Computed values

A Te antisite on the Mo site in CdMoTeO₆ in P4̄2₁m, #113 was studied in r²SCAN+rVV10 with HSE06 band edges, where its transition level above valence band (+2/0) equals 1.09 eV, its transition level below conduction band (+2/0) equals 3.23 eV, its transition level above valence band (0/-2) equals 2.63 eV and its transition level below conduction band (0/-2) equals 1.69 eV.